DFT results

compound & system & theory & remark & ⁶⁷Zn quadrupole coupling constant (C_Q) [MHz] \\
\hline
a-Ga-Zn-O (cation ratio Ga:Zn = 1:2) & Zn atom (bonded to 4 O; 1.65 Å from the defect) at an O vacancy (charge +2; the missing O was bonded to 1 Ga and 2 Zn; nearest metals Zn at 1.7 Å, Ga at 2.6 Å, Zn at 3.1 Å, Zn at 3.2 Å and Ga at 3.3 Å) & HSE06 on r2SCAN geometries & such values missed their lab check; a learned potential made the glass & -30.4 \\